[HSE06+BSE] ZrSnO4 [P-421m], 2 + 2 superlattice: n(589 nm) with excitonic effects = 2.100